Computed values

monoclinic Sr₂CaNbO₆ (No. 14) by DFT-r2SCAN → formation energy from the elements -2.97 eV atom⁻¹
CaYRu2Si4 (Pm) by DFT-r2SCAN → formation energy from the elements -0.79 eV atom⁻¹
cubic La₃TlC (No. 221) by DFT-r2SCAN → formation energy from the elements -0.42 eV atom⁻¹
triclinic C₁₇H₁₄BrMnN₂O₄S (No. 2) by r2SCAN+rVV10 → formation energy from the elements -0.22 eV atom⁻¹
orthorhombic Y₂ScCu (No. 62) by DFT-r2SCAN → formation energy from the elements -0.09 eV atom⁻¹
Ti3Te4Se2 (P3m1) by r2SCAN+rVV10 → formation energy from the elements -0.99 eV atom⁻¹
monoclinic Ca₂NpVO₆ (No. 14) by DFT-r2SCAN → formation energy from the elements -3.18 eV atom⁻¹
trigonal Bi₂TeSCl₂ (No. 156) by r2SCAN+rVV10 → formation energy from the elements -0.73 eV atom⁻¹